{"formula": "Gd3WO6Cl3", "sg": "P63/m", "xc": "DFT-r2SCAN", "local magnetic moment on Gd [μB]": 6.88}
{"formula": "YFe", "sg": "P6₃/mmc", "xc": "r²SCAN+rVV10", "mean Bader atomic volume of yttrium [Å^3]": 25.0, "mean Bader atomic volume of iron [Å^3]": 20.8}
{"formula": "Y2PtSi3", "sg": "Fmmm", "xc": "DFT-r2SCAN", "V/N [Å³/atom]": 19.5}
{"formula": "NaHgNpCl6", "sg": "P312", "xc": "r²SCAN+rVV10", "μ_0M_s [T]": 0.19}
{"formula": "BaPdCr2O8", "sg": "P-3", "xc": "DFT-r2SCAN", "spin splitting between the valence band edges [eV]": 0.85, "onset of opposite-spin states above the bottom of the conduction band [eV]": 0.45}
{"formula": "KNa₂SnF₈", "sg": "P2/m", "xc": "r²SCAN shifted to the HSE06 gap", "photon energy at which the direct absorption coefficient reaches 1 μm⁻¹ [eV]": 4.47, "calculated excess of the optical onset over the energy gap [eV]": 0.01, "photon energy at which the direct absorption coefficient reaches 10 μm⁻¹ [eV]": 4.87, "linear absorption coefficient (direct transitions, 589 nm) [per μm]": 0.00, "theoretical maximum power conversion efficiency of a 0.5 μm thick solar cell from direct absorption [%]": 0.0}
{"formula": "ScMnSi", "sg": "P-62m", "xc": "DFT-r2SCAN", "average Bader charge of Sc [e]": 1.52, "average Bader charge of Mn [e]": 0.12, "average Bader charge of Si [e]": -1.64}
{"formula": "Sc₄Mg₃In", "sg": "R-3m", "xc": "DFT-r2SCAN", "V_zz at the In nucleus [×10²¹ V/m²]": -0.37, "η_Q(In)": 0.00, "In NQCC (absolute value) [MHz]": 6.85, "frequency of the uppermost In NQR line [MHz]": 1.14}